Compound	System	Method	Remark	Hf 4f7/2 core-level shift with respect to the substrate line [eV]
OH-terminated m-HfO2(-111) (terminal OH: 2.3 nm⁻², bridging OH: 2.3 nm⁻²)	surface Hf atom (bonded to 6 O and H; 1.6 Å below the adsorbate-free surface's top heavy atom; one of 2 alike) beside intact adsorbed BH3, at a coverage of 0.76/nm²	PBEsol ΔSCF on r2SCAN+rVV10 geometries	its lab check passed, but had no case like this; less sure for a transition metal in a compound	0.23